DFT results

Formula	Space group	Case	Theory	Remark	Result
Pt5NiSb	P4/mmm	-	SOGGA11	-	mean density of states in a window of roughly ±0.4 eV centred on E_F 1.068 states/eV per atom; largest on-site spin moment 0.722 Bohr magnetons
CoFe₅Ga₂	#55	-1% strain applied along the [100] axis	DFT-PBEsol	-	mean density of states in a window of roughly ±0.4 eV centred on E_F 0.757 states/eV per atom; spin polarization near the Fermi level -50.96 %; largest on-site spin moment 2.407 Bohr magnetons; E(ε) − E(0) 0.647 meV/atom; axial stress under uniaxial loading (tensile positive) -1.817 GPa
CrIn₂S₂Se₂	#74	alternating spin-up and spin-down (110) planes	DFT (LDA)	-	mean density of states in a window of roughly ±0.4 eV centred on E_F 0.327 states/eV per atom; largest on-site spin moment 3.569 Bohr magnetons
Ta15Ru	Pm-3m	-	SCAN+rVV10	-	mean density of states in a window of roughly ±0.4 eV centred on E_F 1.149 states/eV per atom
Fe₄MnPd₄Pt₃	#47	[100]–[010] shear strain: +4.5%	DFT-r2SCAN	not the ground state	mean density of states in a window of roughly ±0.4 eV centred on E_F 0.647 states/eV per atom; spin polarization near the Fermi level -50.09 %; largest on-site spin moment 3.958 Bohr magnetons
Ni7PtSn8	P-3m1	-2.25% uniaxial strain along [1-100]	DFT-r2SCAN	-	mean density of states in a window of roughly ±0.4 eV centred on E_F 0.435 states/eV per atom; E(ε) − E(0) 3.139 meV/atom; axial stress under uniaxial loading (tensile positive) -2.654 GPa
CoNi₈Pd₄	#12	-	DFT-r2SCAN	-	mean density of states in a window of roughly ±0.4 eV centred on E_F 1.112 states/eV per atom; spin polarization near the Fermi level -74.89 %; largest on-site spin moment 2.069 Bohr magnetons
Ti5Ni3Pd3Al	Imm2	at 9 GPa	DFT-r2SCAN	-	mean density of states in a window of roughly ±0.4 eV centred on E_F 0.993 states/eV per atom
Ba₃Ni₂O₆	#139	(100) biaxial strain, ε_∥ = -2.4%, ε_⊥ = 0	DFT-PBEsol	-	mean density of states in a window of roughly ±0.4 eV centred on E_F 0.588 states/eV per atom; spin polarization near the Fermi level 1.54 %; largest on-site spin moment 0.484 Bohr magnetons; ⟨σ_∥⟩ (tension positive) -6.588 GPa
Ga5BP4Sb2	P3m1	-	MS1	-	mean density of states in a window of roughly ±0.4 eV centred on E_F 0.111 states/eV per atom
Co₆Ir₃MoNb₂	#47	(001)-plane biaxial strain: -1.2%	DFT-PBEsol	-	mean density of states in a window of roughly ±0.4 eV centred on E_F 0.833 states/eV per atom; largest on-site spin moment 0.000 Bohr magnetons; E(ε) − E(0) 5.568 meV/atom; ⟨σ_∥⟩ (tension positive) -5.988 GPa
Ag₁₀Au₂GaIn₃	#47	keeping the Ag₁₀Au₂In₃Bi lattice	DFT-r2SCAN	doubtful	mean density of states in a window of roughly ±0.4 eV centred on E_F 0.356 states/eV per atom
C₈Nb₃Si₅	#156	-	TASK	-	mean density of states in a window of roughly ±0.4 eV centred on E_F 0.302 states/eV per atom
MnSe	#194	ferromagnetic alignment	PBEsol+SOC	-	mean density of states in a window of roughly ±0.4 eV centred on E_F 0.826 states/eV per atom; largest on-site spin moment 3.571 Bohr magnetons; maximum absolute local orbital moment 0.023 Bohr magnetons
As₃GeV₁₂	#202	-	vdW-DF3-opt2	-	mean density of states in a window of roughly ±0.4 eV centred on E_F 0.995 states/eV per atom
CS₂Sc₄Se	#2	(001)-plane biaxial strain: -1.2%	DFT-r2SCAN	-	mean density of states in a window of roughly ±0.4 eV centred on E_F 0.311 states/eV per atom; E(ε) − E(0) 3.473 meV/atom; ⟨σ_∥⟩ (tension positive) -2.749 GPa
Fe2NiB	I-4	+4.5% uniaxial strain along [100]	DFT-PBEsol	-	mean density of states in a window of roughly ±0.4 eV centred on E_F 0.912 states/eV per atom; spin polarization near the Fermi level -19.22 %; largest on-site spin moment 1.929 Bohr magnetons; E(ε) − E(0) 5.933 meV/atom; axial stress under uniaxial loading (tensile positive) 5.341 GPa
Zr5Se8	R-3m	-	GFN1-xTB (tight binding)	-	mean density of states in a window of roughly ±0.4 eV centred on E_F 2.523 states/eV per atom
PdTi7Ge4	P-3m1	-	HISS	-	mean density of states in a window of roughly ±0.4 eV centred on E_F 0.441 states/eV per atom
C₆V₅	#65	-	DFT-r2SCAN	-	mean density of states in a window of roughly ±0.4 eV centred on E_F 0.528 states/eV per atom
Hf3Ru4Ge4	Immm	-	rSCAN	-	mean density of states in a window of roughly ±0.4 eV centred on E_F 0.604 states/eV per atom
Mg3PtPd8	R-3m	-	DFT-r2SCAN	-	mean density of states in a window of roughly ±0.4 eV centred on E_F 0.598 states/eV per atom; VRH shear modulus G 31.10 GPa; VRH Young's modulus 86.86 GPa; elastic modulus C11 207.4 GPa; elastic modulus C12 116.2 GPa; elastic modulus C13 93.54 GPa
V2WN3	P3	-	DFT (LDA)	-	mean density of states in a window of roughly ±0.4 eV centred on E_F 0.608 states/eV per atom
Ba₇N₂Sb₃	#139	under an applied pressure of 4.5 GPa	DFT-r2SCAN	-	mean density of states in a window of roughly ±0.4 eV centred on E_F 0.468 states/eV per atom